(100) KHBr2 surface (I4/mcm), 10.9 Å thick film by HSE → ionization energy 7.41 eV